First-principles data

1. SrHfGeO5 (space group C2/c), at 300 K: r²SCAN phonon frequency below which 50% of the heat is carried for a grain size of 100 nm 87 cm^-1, phonon frequency below which 90% of the heat is carried for a grain size of 100 nm 429 cm^-1